Compound  System  Method  Remark  Result
reaction Mo(PhEt)2* → Mo(cyclo[C(CHCH3)CHCHCHCHCH])(PhEt)* + H* on Mo(110) precovered with 4.6 H per nm²  1.75 nm² cell, PhEt: ethylbenzene  r2SCAN+rVV10//rev-vdW-DF2  the same calculation in rev-vdW-DF2 missed its lab check on clean surfaces' barriers  E$_{TS}$ − E$_{IS}$, with the adsorbed reactant as initial state 0.23 eV; ΔE$_{TS}$ relative to the clean surface (gas-phase reference for both) 0.10 eV
the reaction Ni(iPr-amd)* → Ni* + iPr-amd* on Al/Ni-terminated NiAl(110)  iPr-amd: N,N'-diisopropylacetamidinate  rev-vdW-DF2  this method missed its lab check  E$_{TS}$ − E$_{IS}$, with the adsorbed reactant as initial state 0.93 eV
the reaction Ru(CH3C(CH)C(CH2)CH3)* → Ru* + CH3C(CH)C(CH2)CH3* on Ru(0001)  -  RPBE//rev-vdW-DF2  -  E$_{TS}$ − E$_{IS}$, with the adsorbed reactant as initial state 0.51 eV
W(CH$_{3}$NCH$_{2}$)* ⟶ W* + CH$_{3}$NCH$_{2}$* dissociation on the Si-terminated (112) facet of WSi$_{2}$ (tetragonal phase)  -  optB88-vdW//rev-vdW-DF2  the same calculation in rev-vdW-DF2 missed its lab check; an earlier saddle may be higher  E$_{TS}$ − E$_{IS}$, with the adsorbed reactant as initial state 1.47 eV
reaction Ti(N(CH3)2)3(NH2)(Cp)* → Ti(N(CH3)2)3(Cp)* + NH2* on N/Ti-terminated TiN(100)  -  rev-vdW-DF2  this method missed its lab check  E$_{TS}$ − E$_{IS}$, with the adsorbed reactant as initial state 0.74 eV
dissociation of adsorbed COH into adsorbed CO and an adsorbed H atom on Ni-terminated δ-Ni$_{2}$Si(100) (axes b < a < c)  -  optB88-vdW//rev-vdW-DF2  the same calculation in rev-vdW-DF2 missed its lab check  E$_{TS}$ − E$_{IS}$, with the adsorbed reactant as initial state 0.53 eV
formation of SiIOC(CH$_{3}$)(CHC(CH$_{3}$)(O))* and I* from SiI$_{2}$OC(CH$_{3}$)(CHC(CH$_{3}$)(O))* on the PtSi(011) surface terminated by Si atoms (axes chosen so that b < a < c)  -  optB88-vdW//rev-vdW-DF2  the same calculation in rev-vdW-DF2 missed its lab check  E$_{TS}$ − E$_{IS}$, with the adsorbed reactant as initial state 0.18 eV
the reaction Ti(CH3CH(CH3)O)4* → Ti(CH3CH(CH3)O)3* + CH3CH(CH3)O* on Si-terminated C49-TiSi2(021) (axes a < c < b)  -  rev-vdW-DF2  this method missed its lab check  E$_{TS}$ − E$_{IS}$, with the adsorbed reactant as initial state 0.31 eV; transition-state energy referenced to the vapour-phase reactant -1.53 eV
C$_{2}$H$_{2}$* dissociation to 2 CH* on Ir(111) pre-covered with 23.3 B atoms/nm²  surface cell area 1.03 nm²  r2SCAN+rVV10//rev-vdW-DF2  the same calculation in rev-vdW-DF2 missed its lab check on clean surfaces' barriers; the surface itself rearranges; the layer rearranges into a higher form than its reference, and a lower one may exist; the saddle has no imaginary mode on a rigid slab; the search may have missed a lower arrangement of the layer  E$_{TS}$ − E$_{IS}$, with the adsorbed reactant as initial state 1.58 eV
surface reaction BH$_{2}$OCH(CH$_{2}$N(CH$_{3}$)$_{2}$)(CH$_{3}$)(ads) → dmap(ads) + BH$_{2}$(ads) on Ni(111)  dmap: 1-dimethylamino-2-propoxide  RPBE//rev-vdW-DF2  -  E$_{TS}$ − E$_{IS}$, with the adsorbed reactant as initial state 1.26 eV; transition-state energy referenced to the vapour-phase reactant 1.26 eV
the reaction Mo(NH3)Cl2* → MoCl2* + NH3* on Mo/N-terminated β-Mo2N(001)  -  optB88-vdW//rev-vdW-DF2  the same calculation in rev-vdW-DF2 missed its lab check  E$_{TS}$ − E$_{IS}$, with the adsorbed reactant as initial state 0.84 eV
SiClOH(ads) → SiOH(ads) + Cl(ads) on tetragonal MoSi$_{2}$(110) (Mo/Si termination)  -  RPBE//rev-vdW-DF2  -  E$_{TS}$ − E$_{IS}$, with the adsorbed reactant as initial state 0.15 eV
the reaction BH2OH* → BHOH* + H* on W(110)  -  optB88-vdW//rev-vdW-DF2  the same calculation in rev-vdW-DF2 missed its lab check  E$_{TS}$ − E$_{IS}$, with the adsorbed reactant as initial state 0.35 eV; transition-state energy referenced to the vapour-phase reactant -1.83 eV
cleavage of hydrogen from surface-bound CHCHC, with CCHC and H both staying adsorbed, on Al$_{3}$Ta(110) terminated by aluminum  -  optB88-vdW//rev-vdW-DF2  the same calculation in rev-vdW-DF2 missed its lab check; a much lower path may exist  E$_{TS}$ − E$_{IS}$, with the adsorbed reactant as initial state 1.37 eV
reaction NbCp(CO)4* → Nb(cyclo[CCHCHCHCH])(CO)4* + H* on Si-terminated NbSi2(10-12)  -  rev-vdW-DF2  this method missed its lab check; the surface itself rearranges; the barrier may be far too high, as the path may not begin at the reactant's lowest pose; only an estimate, as no saddle converged  E$_{TS}$ − E$_{IS}$, with the adsorbed reactant as initial state 0.80 eV; transition-state energy referenced to the vapour-phase reactant -0.79 eV
decomposition of the SiO adsorbate to O and Si adatoms on mixed Al/Ir-terminated IrAl(110)  -  rev-vdW-DF2  this method missed its lab check; a pose that displaces a surface atom is lower; only an estimate, as no saddle converged  E$_{TS}$ − E$_{IS}$, with the adsorbed reactant as initial state 0.42 eV
elementary step Rh(C2H4)Cl2* → RhCl2* + C2H4* on RhAl(110) with mixed Al/Rh termination  -  optB88-vdW//rev-vdW-DF2  the same calculation in rev-vdW-DF2 missed its lab check; DFT didn't follow the whole path  E$_{TS}$ − E$_{IS}$, with the adsorbed reactant as initial state 0.57 eV
reaction SiH2SiH2* → 2 SiH2* on Co/Si-terminated CoSi(100) precovered with 12.8 Si per nm²  surface cell area 1.17 nm²  r2SCAN+rVV10//rev-vdW-DF2  the same calculation in rev-vdW-DF2 missed its lab check on clean surfaces' barriers; the surface itself rearranges; the slab's lower magnetic state isn't used  E$_{TS}$ − E$_{IS}$, with the adsorbed reactant as initial state 1.17 eV
the reaction Rh(Me-amd)* → Rh(CH3NC(CH3)NCH2)* + H* on Rh(111)  Me-amd: N,N'-dimethylacetamidinate  rev-vdW-DF2  this method missed its lab check  E$_{TS}$ − E$_{IS}$, with the adsorbed reactant as initial state 0.51 eV
reaction MoH(Cp)* → Mo(Cp)* + H* on Si-terminated Mo3Si(110)  -  RPBE//rev-vdW-DF2  -  E$_{TS}$ − E$_{IS}$, with the adsorbed reactant as initial state 0.43 eV
the reaction SiF3N(CH3)2* → SiF2N(CH3)2* + F* on Si-terminated TaSi2(10-12)  -  optB88-vdW//rev-vdW-DF2  the same calculation in rev-vdW-DF2 missed its lab check; DFT didn't follow the whole path  E$_{TS}$ − E$_{IS}$, with the adsorbed reactant as initial state 0.62 eV; transition-state energy referenced to the vapour-phase reactant -0.05 eV
the reaction (CH3)2NNH2* → N(CH3)2* + NH2* on Cu(111)  -  r2SCAN+rVV10//rev-vdW-DF2  the same calculation in rev-vdW-DF2 missed its lab check  E$_{TS}$ − E$_{IS}$, with the adsorbed reactant as initial state 0.86 eV; transition-state energy referenced to the vapour-phase reactant -0.32 eV
CHNH* -> CNH* + H* on γ-TiAl(110) with Al termination  -  RPBE//rev-vdW-DF2  -  E$_{TS}$ − E$_{IS}$, with the adsorbed reactant as initial state 0.29 eV
*Al(CH$_{3}$)$_{2}$BrCl → *Al(CH$_{3}$)BrCl + *CH$_{3}$ on the Al-terminated (110) facet of Al$_{3}$Ti  -  rev-vdW-DF2  this method missed its lab check  E$_{TS}$ − E$_{IS}$, with the adsorbed reactant as initial state 0.89 eV
elementary step SiH$_{3}$N(CH$_{3}$)$_{2}$* → N(CH$_{3}$)$_{2}$* + SiH$_{3}$* on the Ru/Si-terminated (110) surface of RuSi in the CsCl structure type  -  RPBE//rev-vdW-DF2  the saddle has no imaginary mode on a rigid slab; it probably has a faster way to split  E$_{TS}$ − E$_{IS}$, with the adsorbed reactant as initial state 1.11 eV; transition-state energy referenced to the vapour-phase reactant 0.23 eV
the reaction CH3CCHC(CH3)O* → CH3CCHCCH3* + O* on Al-terminated θ-CuAl2(001)  -  r2SCAN+rVV10//rev-vdW-DF2  the same calculation in rev-vdW-DF2 missed its lab check  E$_{TS}$ − E$_{IS}$, with the adsorbed reactant as initial state 0.38 eV
bond-breaking step that turns adsorbed CH$_{2}$NC(CH$_{3}$)NCH into adsorbed CHNC(CH$_{3}$)NCH plus hydrogen adatom on Al/Co-terminated CoAl(110)  -  optB88-vdW//rev-vdW-DF2  the same calculation in rev-vdW-DF2 missed its lab check  E$_{TS}$ − E$_{IS}$, with the adsorbed reactant as initial state 0.41 eV
the reaction Al(N(CH3)2)Br2* → Al(N(CH3)2)Br* + Br* on Al/Sc-terminated Al3Sc(111)  -  RPBE//rev-vdW-DF2  -  E$_{TS}$ − E$_{IS}$, with the adsorbed reactant as initial state 0.06 eV; transition-state energy referenced to the vapour-phase reactant -0.74 eV